DFT results

Ga2NP(11-20) surface (space group No. 156) (film thickness 3.5 Å) was studied in PBE+D3(BJ), where its electron affinity χ equals 3.1 eV.

A two-dimensional structure of epsilon-gallium(II) telluride (space group No. 187) (1 monolayer) was studied in HSE06@PBE, where its electron affinity χ equals 3.6 eV.

Within PBE+D3, a two-dimensional structure of In2Ga4SeS5 (space group No. 8) (1 monolayer) (remark: doubtful) is found to have an electron affinity χ of 4.2 eV.

A two-dimensional structure of InTe (indium(II) telluride) (space group No. 160) (3L) was studied in r2SCAN+D3(BJ) (remark: doubtful), where its electron affinity χ equals 4.1 eV.